We ran DFT-PBEsol on MnFe3Co4 [Cm] and found that its minimum distance from Fe to its nearest neighbors is 2.396 Å and its d_max from Fe to its first coordination shell is 2.441 Å. We ran DFT-PBE on Fe2CoCu [P2/m] and found that its minimum distance from Fe to its nearest neighbors is 2.524 Å and its d_max from Fe to its first coordination shell is 2.547 Å. We ran DFT-PBEsol on MnFeCo2 [P2/m] and found that its minimum distance from Fe to its nearest neighbors is 2.405 Å and its d_max from Fe to its first coordination shell is 2.430 Å. When Mn3Fe4Co [C2/m] is calculated with DFT-PBEsol, the minimum distance from Fe to its nearest neighbors is 2.406 Å and the d_max from Fe to its first coordination shell is 2.425 Å. We ran DFT (r2SCAN) on FeRuBi2O6 [C2/m] and found that its minimum distance from Fe to its nearest neighbors is 1.970 Å and its d_max from Fe to its first coordination shell is 2.008 Å.